Computed values

formula, space group, method, remark, result
Ho2Pt3Al9 intermetallic, Cmcm, r2SCAN meta-GGA, 4f moments left out, net magnetic moment μ 0.06 μB per atom
amorphous Al0.9Y0.1O1.09N0.27 on 4H-SiC, -, r2SCAN with hybrid band edges, a learned potential made the glass, hole injection barrier 1.91 eV
film of fluorite ThO2 (111) on trigonal InSiTe3 (0001), -, r2SCAN+rVV10, -, work of separation 0.434 J/m^2; shortest film–substrate distance 3.56 angstrom; interfacial dipole 0.198 eV
film of cubic ScS (100) on cubic NiAl (110), -, r2SCAN+rVV10, -, work of separation 1.43 J/m^2; shortest film–substrate distance 2.21 angstrom; contact potential difference Φ(film) − Φ(substrate) -2.18 eV
Fm-3m TiN(100) on Pm-3n V3Ge(100), -, r2SCAN+rVV10, -, work of separation 2.68 J/m^2; shortest film–substrate distance 1.92 angstrom; contact potential difference Φ(film) − Φ(substrate) -0.854 eV
"film of trigonal MgI2 (0001) on rhombohedral RbHoSe2 (11-20), coincidence cell 2", -, r2SCAN+rVV10, -, work of separation 0.204 J/m^2; shortest film–substrate distance 3.52 angstrom; interfacial dipole -0.0709 eV
I41/amd Sn(110) on Fm-3m SrO(100), -, r2SCAN+rVV10, -, shortest film–substrate distance 2.13 angstrom; interfacial dipole 2.01 eV
hexagonal GaS (0001) on monoclinic V2O5 (001), -, r2SCAN+rVV10 with HSE06 band edges, -, valence band offset (film relative to the substrate) 2.33 eV; conduction band offset (film relative to the substrate) 1.78 eV
film of TiO2 (100) (P4_2/mnm) on cubic C (110), -, r2SCAN+rVV10, -, shortest film–substrate distance 1.39 angstrom
film of cubic KCl (100) on cubic LuNiSb (100), -, r2SCAN+rVV10, -, work of separation 0.709 J/m^2; shortest film–substrate distance 2.63 angstrom; interfacial dipole -2.56 eV
film of cubic LiCl (100) on hexagonal AlN (10-10), -, r2SCAN+rVV10, -, work of separation 1.01 J/m^2; shortest film–substrate distance 1.93 angstrom; interfacial dipole -0.816 eV
Hf6Al2O, Fm-3m, r2SCAN meta-GGA, -, E_form -0.80 eV/atom
Er3Si5 on Ge(111), -, r2SCAN meta-GGA, -, interfacial energy per unit area (γ_int) -0.0974 J/m^2
Mg2TiIr2, I4/mmm, r2SCAN meta-GGA, -, shear elastic modulus 84 GPa; Young's modulus (Y) 202 GPa
"film of rock-salt LiI (100) on half-Heusler ZrCoBi (100), coincidence cell 3", -, r2SCAN+rVV10, -, work of separation 1.11 J/m^2; shortest film–substrate distance 2.72 angstrom; interfacial dipole -0.926 eV
P63/mmc TaS2(0001) on P-6m2 TaN(11-20), -, r2SCAN+rVV10, -, work of separation 2.10 J/m^2; shortest film–substrate distance 2.41 angstrom; contact potential difference Φ(film) − Φ(substrate) 1.47 eV
fluorite CaF2 (111) on orthorhombic ScAlN2 (010) [wurtzite (10-10)], -, r2SCAN+rVV10 with HSE06 band edges, -, valence band offset (film relative to the substrate) -4.90 eV; conduction band offset (film relative to the substrate) 0.383 eV
Rh in the Cu matrix, -, r2SCAN meta-GGA, -, γSF of the pure metal 51.1 mJ/m²; solute misfit volume 2.98 Å^3
film of orthorhombic Zr2Se (010) on trigonal MgI2 (0001), -, r2SCAN+rVV10, this method failed a lab check: work of separation, work of separation 0.358 J/m^2
potassium molybdenum oxide (K3Mo4O12), Im-3m, r2SCAN meta-GGA, -, V/N 12.3 Å^3/atom
Si0.6Y0.4O1.1N0.47/4H-SiC interface, -, dielectric-dependent PBE0, a learned potential made the glass, theoretical Eg (insulator) 5.73 eV
In0.375Ga0.625As0.8125Sb0.1875/Al0.4375Ga0.5625As0.5Sb0.5 on InP(001), -, HSE06 + spin-orbit coupling, -, conduction band offset (second layer relative to the first layer) 0.825 eV; valence band offset (first layer relative to the second layer) 0.0129 eV; theoretical energy gap of the first layer 0.505 eV; theoretical energy gap of the second layer 1.34 eV
film of tetragonal Sr2TiO4 (001) on tetragonal BaO2 (001), -, r2SCAN+rVV10, -, work of separation 1.24 J/m^2; shortest film–substrate distance 2.38 angstrom; interfacial dipole -0.820 eV
film of rhombohedral ZnCO3 (10-14) on rhombohedral InBO3 (10-14), -, r2SCAN+rVV10, -, work of separation 1.86 J/m^2; shortest film–substrate distance 2.00 angstrom; interfacial dipole 0.0527 eV